Computed values

DFT (r2SCAN) predicts that YBO2Te in Cmc21 has a tellurium 5s occupation number per atom of 1.7, a normalized first moment of the occupied Te 5s projected density of states about the VBM of -10.30 eV, a tellurium 5p occupation number per atom of 4.7 and a normalized first moment of the occupied Te 5p projected density of states about the VBM of -1.76 eV.
hybrid DFT (HSE06) gives the strontium lead fluoride SrPbF4 in P4/mmm a computed band gap Eg of 5.61 eV.
DFT (r2SCAN) gives the Mg-Ni-Ga compound Mg4NiGa in C2/c an avg. Bader vol. (Mg) of 8.2 Å^3, an avg. Bader vol. (Ni) of 34.2 Å^3 and an avg. Bader vol. (Ga) of 46.1 Å^3.
DFT (r2SCAN) predicts that the W-Cr-Ir compound W2CrIr9 in P4/mmm has an EFG tensor eigenvalue Vzz for W of 0.24 ×10²¹ V/m², a (Vxx − Vyy)/Vzz at the W site of 0.00, an EFG tensor eigenvalue Vzz for Cr of 0.86 ×10²¹ V/m², a (Vxx − Vyy)/Vzz at the Cr site of 0.00, an absolute value of the nuclear quadrupole coupling constant of chromium of 3.12 MHz and a highest Cr NQR frequency of 1.56 MHz.